Simulation summary

compound  system  method  remark  result
clean Ru(0001)  reaction C6H9* + H2 → BuCCH + H* at a full inhibitor layer of 1-hexyne (bound by BuCCH → C6H9* + ½ H2; 6.3 per nm²), in-plane cell area 1.57 nm², pressure of the gas 10 Pa  transition-state theory on optB88-vdW//r2SCAN+rVV10  r2SCAN+rVV10 missed its lab check on layers' densities and losses  Arrhenius activation energy for desorption of the gaseous product at 250 °C 1.50 eV; log10 of the desorption rate constant of the gaseous product in s⁻¹ at 250 °C 6.5
TiN (100), bare  reaction [C4H9S]* + Ru(EtCp)(NC4H4) → EtCp* + [C4H9S]Ru(NC4H4) (Ru(EtCp)(NC4H4) = (ethylcyclopentadienyl)(pyrrolyl)ruthenium) at a full inhibitor layer of butanethiol (bound by BuSH → C4H9S* + ½ H2; 5.6 per nm²), less one molecule per cell,, in-plane cell area 1.78 nm², pressure of the gas 10 Pa  transition-state theory on r2SCAN+rVV10  not checked against measurements; from a constrained structure, not a true saddle; its electronic state is in doubt; the final products' energy is unknown; the reference layer relaxed to a lower form; with estimated vibrations  base-10 logarithm of the per-site net rate in s⁻¹ at 150 °C, assuming no competing reactions -49.1; base-10 logarithm of the per-site net rate in s⁻¹ at 250 °C, assuming no competing reactions -39.9; base-10 logarithm of the per-site net rate in s⁻¹ at 350 °C, assuming no competing reactions -33.6
amorphous Al2O3 with 7.2 OH per nm²  MoO2Cl2 adsorbed on a full inhibitor layer of octylphosphonic acid (bound by OctPO3H2 → OctPO3H2*; 4.5 per nm²), 1.11 nm² cell  HSE06-D3(BJ)//r2SCAN+rVV10  not checked against measurements; one patch of a glass that a learned potential made; the reference layer relaxed to a lower form; the slab has a lower form  ΔE_ads for the molecularly adsorbed state (negative = stable) -0.51 eV
pristine cubic TaN(100), distorted  reaction Hacac → C5H8O2* (in which its C bonds to the surface's N; Hacac = acetylacetone (enol)), 1.54 nm² supercell  optB88-vdW//r2SCAN+rVV10  r2SCAN+rVV10 missed its lab check on barriers; a structure isn't fully relaxed; its electronic state is in doubt; the ideal slab's distortion is peculiar to this cell  activation energy from the adsorbed state 1.77 eV; apparent activation energy relative to the separated reactants -1.39 eV
clean Co(0001)  reaction C2H3O2* → C2H3O* + O* at a full inhibitor layer of acetic acid (bound by AcOH → C2H3O2* + ½ H2; 6.8 per nm²), 1.47 nm² supercell  transition-state theory on rev-vdW-DF2//r2SCAN+rVV10  r2SCAN+rVV10 missed its lab check on layers' densities and losses; other bonds change too; the products may lie far above their lowest places; with estimated vibrations  log10 of the reverse rate constant in s⁻¹ at 250 °C 12.4
clean Cu(110)  HfCl4 adsorbed on a full inhibitor layer of butanethiol (bound by BuSH → C4H9S* + ½ H2; 5.6 per nm²), in-plane cell area 1.08 nm², pressure of the gas 10 Pa  transition-state theory on optB88-vdW//r2SCAN+rVV10  not checked against measurements; with estimated vibrations  log₁₀ of the equilibrium fractional surface coverage of the undissociated molecule at 250 °C, reactions excluded -9.1
amorphous HfO₂ surface bearing 6.7 OH groups per nm²  reaction O-H* + ZnEt2 → O-ZnEt* + C2H6 (ZnEt2 = diethylzinc) at a full inhibitor layer of (dimethylamino)trimethylsilane (bound by SiMe3(NMe2) + H* → SiC3H9* + C2H7N; 2.5 per nm²), less one molecule per cell,, in-plane cell area 1.19 nm², pressure of the gas 10 Pa  transition-state theory on HSE06-D3(BJ)//r2SCAN+rVV10  not checked against measurements; one patch of a glass that a learned potential made; with estimated vibrations  base-10 logarithm of the per-site net rate in s⁻¹ at 150 °C, assuming no competing reactions 4.4; base-10 logarithm of the per-site net rate in s⁻¹ at 250 °C, assuming no competing reactions 4.3; base-10 logarithm of the per-site net rate in s⁻¹ at 350 °C, assuming no competing reactions 4.3
amorphous SiO₂ surface bearing 4.1 OH groups per nm²  reaction OH* + Si(OH)(OtBu)3 → C12H27O4Si* + H2O (Si(OH)(OtBu)3 = tris(tert-butoxy)(hydroxy)silane) at a full inhibitor layer of (dimethylamino)trimethylsilane (bound by SiMe3(NMe2) + H* → SiC3H9* + C2H7N; 2.8 per nm²), 1.45 nm² supercell  r2SCAN+rVV10  not checked against measurements; one patch of a glass that a learned potential made; the slab has a lower form  apparent activation energy relative to the separated reactants 2.05 eV; activation energy from the adsorbed state 2.79 eV; transition-state energy difference between the inhibited and uninhibited surfaces (inhibited − uninhibited, each at its best site) 2.10 eV; energy of the separated products relative to the separated reactants 1.90 eV
(2×1)-O/Mo(110) with 1/2 ML of O at 3-fold sites  HfCl4 adsorbed on a full inhibitor layer of butanethiol (bound by BuSH → C4H9S* + ½ H2; 5.0 per nm²), less one molecule per cell,, 1.82 nm² supercell  r2SCAN+rVV10  not checked against measurements; the reference layer relaxed to a lower form  ΔE_ads for the molecularly adsorbed state (negative = stable) -0.44 eV
Si0.5Ge0.5(100)-(2×1), with one Cl on each dimer atom  reaction Cl* + PH2(tBu) → PH(tBu)* + HCl (PH2(tBu) = (tert-butyl)phosphine), 1.22 nm² cell, gas at 10 Pa  transition-state theory on ωB97M-V//r2SCAN+rVV10  r2SCAN+rVV10 missed its lab check on sticking probabilities; a lower, reacted state exists; one random arrangement of the alloy  Arrhenius activation energy at 250 °C, relative to the adsorbed state 0.59 eV; log k (base 10, k in s⁻¹) for the surface reaction from the adsorbed state at 250 °C 7.7; log10 of the reverse rate constant in s⁻¹ at 250 °C 12.9; log10 of the reactive sticking probability at 250 °C -8.0
native cobalt oxide, modelled as wurtzite CoO(0001) with 5.7 bridging OH/nm²  reaction C2H5O* + H2O → EtOH + OH* at a full inhibitor layer of ethanol (bound by EtOH + OH* → C2H5O* + H2O; 5.7 per nm²), 1.40 nm² supercell  r2SCAN+rVV10  the reference surface relaxed to a lower form  QTAIM charge of the reacting H atom at the transition state 0.64 e
clean W(110)  reaction ZrCp(NMe2)3 → Zr(C5H5)(NMe2)2* + NMe2* (ZrCp(NMe2)3 = (cyclopentadienyl)tris(dimethylamido)zirconium) at a full inhibitor layer of butanethiol (bound by BuSH → C4H9S* + ½ H2; 6.1 per nm²), in-plane cell area 1.48 nm², pressure of the gas 10 Pa  transition-state theory on r2SCAN+rVV10  not checked against measurements; a surface atom is drawn up, over an unknown barrier; from a constrained structure, not a true saddle; the final products' energy is unknown; with estimated vibrations  base-10 logarithm of the per-site net rate in s⁻¹ at 150 °C, assuming no competing reactions -117.4; base-10 logarithm of the per-site net rate in s⁻¹ at 250 °C, assuming no competing reactions -96.2; base-10 logarithm of the per-site net rate in s⁻¹ at 350 °C, assuming no competing reactions -81.8
hydroxylated monoclinic ZrO2(-111), with 4.5 bridging OH per nm², carrying the product of Ru(chd)(CO)3 → Ru(chd)(CO)2* + CO  reaction Ru(chd)(CO)2* + H2 → Ru(chd)(CO)2(H2) (which leaves the surface), 1.33 nm² cell  r2SCAN+rVV10  -  QTAIM charge of the reacting O atom at the transition state -1.26 e; QTAIM charge of the reacting Ru atom at the transition state 0.82 e
clean C54-TiSi₂(001)  H2 adsorbed on a full inhibitor layer of ethanol (bound by EtOH → C2H5O* + H*; 5.1 per nm²), 1.57 nm² supercell  transition-state theory on optB88-vdW//r2SCAN+rVV10  r2SCAN+rVV10 missed its lab check on layers' densities and losses; the reference surface relaxed to a lower form; the slab has a lower form  log10 of the molecular desorption rate constant in s⁻¹ at 150 °C 11.4; log10 of the molecular desorption rate constant in s⁻¹ at 250 °C 11.3; log10 of the molecular desorption rate constant in s⁻¹ at 350 °C 11.3; log10 of the molecular desorption rate constant in s⁻¹ at 450 °C 11.2
hydroxylated rutile SnO₂(110) carrying 4.7 terminal OH per nm² and 4.7 bridging OH per nm²  reaction O-H* + MoOCl4 → O-MoOCl3* + HCl, 1.29 nm² supercell  r2SCAN+rVV10  other bonds change too; sensitive to the slab's thickness; the saddle covers only an earlier part of the step; the saddle covers only part of the step; the saddle may be that of another motion  QTAIM charge of the reacting H atom at the transition state 0.63 e; QTAIM charge of the reacting Mo atom at the transition state 2.53 e; QTAIM charge of the reacting Cl atom at the transition state -0.69 e
bare NiAl(110)  tetrakis(dimethylamido)hafnium adsorbed on a full inhibitor layer of butanethiol (bound by BuSH → C4H9S* + ½ H2; 6.5 per nm²), 0.92 nm² cell  rev-vdW-DF2//r2SCAN+rVV10  not checked against measurements; crowded by its periodic images  ΔE_ads for the molecularly adsorbed state (negative = stable) -0.55 eV